At the r2SCAN+rVV10 level, Lu₂MnO₂I₄ (P-4m2, No. 115) shows an average volume per atom of 26.9 Å³ per atom.
According to r2SCAN+rVV10, TlSmS₂ (R-3m, No. 166) has an average volume per atom of 26.9 Å³ per atom.